Simulation summary

SevenNet-l3i5+D3(BJ) (machine-learned potential) run on trigonal As2 Bi4 S3 (P-3m1) finished: lowest optical-branch frequency at the BZ center (negative for an imaginary mode) = 30.39 cm⁻¹
PET-OMat-S (machine-learned potential) run on tetragonal Mn4 Nb5 W1 (P4/mmm) finished: lowest optical-branch frequency at the BZ center (negative for an imaginary mode) = 51.79 cm⁻¹
SevenNet-l3i5 (machine-learned potential) run on cubic Mn2 Os1 Si1 (F-43m) finished: lowest optical-branch frequency at the BZ center (negative for an imaginary mode) = -48.57 cm⁻¹
r2SCAN run on 2H-ZnS, started as wurtzite finished: lowest optical-branch frequency at the BZ center (negative for an imaginary mode) = 71.89 cm⁻¹, mean clamped-ion dielectric constant = 5.381, zero-frequency electronic refractive index (directional average) = 2.320, optical anisotropy Δn (ne − no) = 0.023; vs observed: ZnS (phase not stated): electronic permittivity 5.1; ZnS (wurtzite, P63mc): size of the birefringence 0.004 (single crystal, at 1400 nm); ZnS (zincblende, F-43m): refractive index 2.25 (at 10600 nm)
revPBE0 run on double perovskite LiLa2TaO6 finished: lowest optical-branch frequency at the BZ center (negative for an imaginary mode) = 58.14 cm⁻¹
PET-OMAD-S (machine-learned potential) run on CaSi2 (P4332) finished: lowest optical-branch frequency at the BZ center (negative for an imaginary mode) = 65.36 cm⁻¹
PET-OMAD-S (machine-learned potential) run on V4PbSiN2 (P2/m) finished: lowest optical-branch frequency at the BZ center (negative for an imaginary mode) = 67.15 cm⁻¹
PET-OMat-S (machine-learned potential) run on tetragonal Cu8 W1 (I4/mmm) finished: lowest optical-branch frequency at the BZ center (negative for an imaginary mode) = 91.35 cm⁻¹
SevenNet-l3i5 (machine-learned potential) run on rhombohedral Cd4 Se1 Te4 Zn1 (R3m) finished: lowest optical-branch frequency at the BZ center (negative for an imaginary mode) = 21.02 cm⁻¹
MACE-MPA-0 (machine-learned potential) run on trigonal Hf1 O8 P2 Sr1 (P-3) finished: lowest optical-branch frequency at the BZ center (negative for an imaginary mode) = -68.09 cm⁻¹
PBEsol run on trigonal Cd1 S5 Se1 Zn5 (P3m1) finished: lowest optical-branch frequency at the BZ center (negative for an imaginary mode) = 30.50 cm⁻¹
PET-OMat-S (machine-learned potential) run on Y4PdAl3 (Pmm2) finished: lowest optical-branch frequency at the BZ center (negative for an imaginary mode) = 47.71 cm⁻¹
MACE-MPA-0 (machine-learned potential) run on CaAgZnSi2 (I-4m2) finished: lowest optical-branch frequency at the BZ center (negative for an imaginary mode) = 69.42 cm⁻¹
PBEsol run on orthorhombic Ga1 Ge2 Pt8 (Immm) finished: lowest optical-branch frequency at the BZ center (negative for an imaginary mode) = 52.77 cm⁻¹
PET-OMat-S (machine-learned potential) run on hexagonal Ag1 Si1 Y1 (P63/mmc) finished: lowest optical-branch frequency at the BZ center (negative for an imaginary mode) = -102.8 cm⁻¹
PET-OMAD-S (machine-learned potential) run on trigonal Ge2 Nb3 Sn2 Ti1 (P3m1) finished: lowest optical-branch frequency at the BZ center (negative for an imaginary mode) = 92.82 cm⁻¹
PET-OMAD-S (machine-learned potential) run on tetragonal Au1 Ga2 P1 Se2 (I-4m2) finished: lowest optical-branch frequency at the BZ center (negative for an imaginary mode) = 19.52 cm⁻¹
PET-OMat-S+D3(BJ) (machine-learned potential) run on orthorhombic Al1 In2 P3 (Imm2) finished: lowest optical-branch frequency at the BZ center (negative for an imaginary mode) = 64.12 cm⁻¹
PET-OMAD-S (machine-learned potential) run on HfZr2Li3 (I4/mmm) finished: lowest optical-branch frequency at the BZ center (negative for an imaginary mode) = 67.44 cm⁻¹
rVV10 run on tetragonal Cu1 Ir2 Pt1 (P4/mmm) finished: lowest optical-branch frequency at the BZ center (negative for an imaginary mode) = 82.69 cm⁻¹
PET-OMat-S (machine-learned potential) run on Co4RhNi (P-6m2) finished: lowest optical-branch frequency at the BZ center (negative for an imaginary mode) = 79.59 cm⁻¹
MACE-MPA-0 (machine-learned potential) run on tetragonal Cd8 Ni1 (I4/mmm) finished: lowest optical-branch frequency at the BZ center (negative for an imaginary mode) = 33.72 cm⁻¹
SevenNet-l3i5 (machine-learned potential) run on trigonal Be1 Na2 P2 Pb1 (P3m1) finished: lowest optical-branch frequency at the BZ center (negative for an imaginary mode) = 45.82 cm⁻¹
PET-OMat-S (machine-learned potential) run on V2PdLi (P4/mmm) finished: lowest optical-branch frequency at the BZ center (negative for an imaginary mode) = -78.29 cm⁻¹
PBEsol run on cubic ordered Mg0.25Zn0.75Se (P-43m) finished: lowest optical-branch frequency at the BZ center (negative for an imaginary mode) = 67.90 cm⁻¹, mean clamped-ion dielectric constant = 6.649, zero-frequency electronic refractive index (directional average) = 2.579, optical anisotropy Δn (ne − no) = 0.000
PBEsol run on monoclinic Al2 S1 Se2 (Cc) finished: lowest optical-branch frequency at the BZ center (negative for an imaginary mode) = 66.25 cm⁻¹, mean clamped-ion dielectric constant = 5.819, zero-frequency electronic refractive index (directional average) = 2.412
PET-OMat-S (machine-learned potential) run on monoclinic N4 P3 Sb1 (Cm) finished: lowest optical-branch frequency at the BZ center (negative for an imaginary mode) = 42.94 cm⁻¹
SevenNet-l3i5 (machine-learned potential) run on tetragonal Al1 Ba1 O4 Y1 (I4mm) finished: lowest optical-branch frequency at the BZ center (negative for an imaginary mode) = 80.83 cm⁻¹
EAM (force field) run on cubic Ag1 Ni3 (Pm-3m) finished: lowest optical-branch frequency at the BZ center (negative for an imaginary mode) = 127.0 cm⁻¹
EAM (force field) run on Co5Pd (P-3m1) finished: lowest optical-branch frequency at the BZ center (negative for an imaginary mode) = 57.94 cm⁻¹
MACE-MPA-0 (machine-learned potential) run on tetragonal Cu1 In5 Yb1 (P4/mmm) finished: lowest optical-branch frequency at the BZ center (negative for an imaginary mode) = 55.70 cm⁻¹
MACE-MPA-0 (machine-learned potential) run on tetragonal Cu1 Fe1 O3 Pb2 S1 (P4/nmm) finished: lowest optical-branch frequency at the BZ center (negative for an imaginary mode) = -105.4 cm⁻¹